Calculated properties

SevenNet-0 (machine-learned potential) run on Ag5SF4 in I4/m, No. 87 finished: elastic stiffness c11 = 58.56 GPa, elastic stiffness c12 = 48.21 GPa, elastic stiffness c13 = 33.65 GPa, elastic stiffness c33 = 64.58 GPa, elastic stiffness c44 = -4.19 GPa